First-principles data

| Compound | Symmetry | Functional | Result | measured |
|---|---|---|---|---|
| Al4SiO8 | C2/m | GGA-PBEsol | bulk modulus B_0 191 GPa | Al4SiO8 (mullite, Pbam): bulk modulus 166.5 GPa (single crystal, 298 K, derived from single-crystal elastic constants, resonant ultrasound spectroscopy) |
| indium aluminum antimonide (InAl₅Sb₆) | R3, No. 146 | GGA-PBEsol | c33 105.5 GPa; c44 21.56 GPa; ν_H 0.280; Vickers hardness H_V from an empirical formula 4.034 GPa; polycrystalline P-wave velocity 4.403 km s⁻¹; aggregate shear-wave velocity V_S 2.435 km s⁻¹ | - |
| Zn4STe3 | R3m | r2SCAN meta-GGA | calculated bandgap 0.93 eV | - |
| C₆Ge₃Sn | I4̄m2, No. 119 | r2SCAN meta-GGA | mass per unit volume 5.918 g cm⁻³; average nearest-neighbor distance 1.910 Å; lattice parameter a 3.164 Å; lattice constant c 22.91 Å; average distance from the C site to its 4 nearest neighbors 1.932 Å | - |